[TM] AuAg5 (P4/mmm) (remark: doubtful: it includes the strain energy of another functional's geometry): formation energy = -0.02 eV/atom